First-principles data

formula	space group	case	method	result	experimental value
rhombohedral InSnTe	R-3m, rhombohedral	electron carriers	HSE06 with spin–orbit coupling	thermoelectric power (TEP) at 600 K with doping of 1e+18 per cubic centimetre -183 μV/K; thermoelectric power (TEP) at 600 K with doping of 1e+19 per cubic centimetre -105 μV/K; thermoelectric power (TEP) at 600 K with doping of 1e+20 per cubic centimetre -121 μV/K	-
double perovskite Ba2MnWO6	Fm-3m, cubic	-	HSE06 hybrid DFT	high-frequency dielectric constant 4.36; RI 2.09; Δn 0.000; reflectivity below the band gap 0.124; electronic contribution to the polarizability 17.5 Å³ per formula unit	-
orthorhombic Ag2CdSiTe2Se2	Fmm2, orthorhombic	-	HSE06 with spin–orbit coupling	undoped Seebeck coefficient at 600 K in the density-of-states scattering model -755 μV/K; undoped Seebeck coefficient at 900 K in the density-of-states scattering model -494 μV/K	-
monoclinic SbSe2	C2/m, monoclinic	-	r²SCAN+rVV10	slope of ω(P) for the highest-energy phonon 0.7 cm-1/GPa; Grüneisen parameter of the highest-frequency mode 0.06; lowest mode gamma of vibrations at 50 cm-1 or higher -0.2; K 23 GPa	-
cubic Ba2RuH6	Fm-3m, cubic	electron carriers	HSE06 with spin–orbit coupling	thermoelectric power (TEP) at 300 K with doping of 1e+18 per cubic centimetre -694 μV/K; thermoelectric power (TEP) at 300 K with doping of 1e+19 per cubic centimetre -496 μV/K; thermoelectric power (TEP) at 300 K with doping of 1e+20 per cubic centimetre -299 μV/K; thermoelectric power (TEP) at 300 K with doping of 1e+21 per cubic centimetre -109 μV/K	-
triclinic VO2	P-1, triclinic	for T = 600 K	r²SCAN+U	percentage ratio of third-order to harmonic forces under classical thermal sampling 22; 100 × τ_4ph⁻¹/τ_total⁻¹ for heat-carrying modes 17; coherence contribution to lattice thermal conductivity in percent 37	-
orthorhombic MgSnAsP	I212121, orthorhombic	for T = 300 K	r²SCAN+rVV10	κph 13 W/(m·K); lattice thermal conductivity without isotope scattering 13 W/(m·K); lattice contribution to the thermal conductivity with 100 nm grains 5.0 W/(m·K); phonon thermal diffusivity Dph 8.8 mm²/s; ρc_v 1.45 MJ/(m³ K); heat-capacity-weighted phonon–phonon linewidth in per cent of frequency 0.84	-
hexagonal Ru	P63/mmc, hexagonal	-	r2SCAN meta-GGA	ZPE-induced relative change in equilibrium volume 0.31 % of volume; V(300 K) 13.65 Å^3/atom; density at 300 K 12.30 g cm⁻³; static bulk modulus 333 GPa; K(T = 0 K) 328 GPa; K(T = 300 K) 321 GPa	Ru (hcp, P63/mmc): bulk modulus = 320.8 GPa; Ru (hexagonal close packed, P63/mmc): density = 12.2 g/cm³
monoclinic Ag2HgGeS4	Pc, monoclinic	p-type carriers	HSE06 with spin–orbit coupling	thermoelectric power (TEP) at 300 K with doping of 1e+18 per cubic centimetre 527 μV/K; thermoelectric power (TEP) at 300 K with doping of 1e+19 per cubic centimetre 335 μV/K; thermoelectric power (TEP) at 300 K with doping of 1e+20 per cubic centimetre 176 μV/K; thermoelectric power (TEP) at 300 K with doping of 1e+21 per cubic centimetre 66 μV/K	-
monoclinic Zn2Si2As3P	C2, monoclinic	for T = 600 K	r2SCAN meta-GGA	κph 9.4 W/(m·K); lattice thermal conductivity without isotope scattering 9.5 W/(m·K); lattice contribution to the thermal conductivity with 100 nm grains 4.2 W/(m·K); phonon thermal diffusivity Dph 4.9 mm²/s; ρc_v 1.93 MJ/(m³ K); heat-capacity-weighted phonon–phonon linewidth in per cent of frequency 1.6	-
monoclinic Na3In(PO4)2	C2/m, monoclinic	electron carriers	HSE06 with spin–orbit coupling	thermoelectric power (TEP) at 300 K with doping of 1e+18 per cubic centimetre -409 μV/K; thermoelectric power (TEP) at 300 K with doping of 1e+19 per cubic centimetre -218 μV/K; thermoelectric power (TEP) at 300 K with doping of 1e+20 per cubic centimetre -72 μV/K	-
rhombohedral ZnScGaO4	R3m, rhombohedral	for T = 300 K	r2SCAN meta-GGA	frequency at which the normalised accumulated lattice thermal conductivity reaches 50% 71 cm^-1; frequency at which the normalised accumulated lattice thermal conductivity reaches 90% 206 cm^-1	-
cubic MgTiIrGa	F-43m, cubic	-	r2SCAN meta-GGA	Mg root mean square displacement (1D RMSD) at 0 K 0.054 Å; Ti root mean square displacement (1D RMSD) at 0 K 0.040 Å; Ir root mean square displacement (1D RMSD) at 0 K 0.029 Å; Ga root mean square displacement (1D RMSD) at 0 K 0.040 Å	-
monoclinic Ni(SeO3)2	P21/c, monoclinic	-	r²SCAN+U	high-frequency dielectric constant 6.22; lattice contribution to the permittivity ε_latt 3.94; RI 2.49; Δn 0.344; reflectivity below the band gap 0.183; electronic contribution to the polarizability 17.8 Å³ per formula unit	-
AgCO3	C2/c	-	r²SCAN and HSE06	static dielectric constant 10.8	-
tetragonal MgGeN2	I-42d, tetragonal	for T = 600 K	r2SCAN meta-GGA	frequency at 50% cumulative lattice thermal conductivity for 100 nm grains 141 cm^-1; frequency at 90% cumulative lattice thermal conductivity for 100 nm grains 305 cm^-1	-